Computed values

Task: estimate the vdW-DF2 result for N* on clean Ni(100) (coverage 1.04 per nm²).
Answer: shortest bond from adsorbate N to surface Ni 1.88 angstrom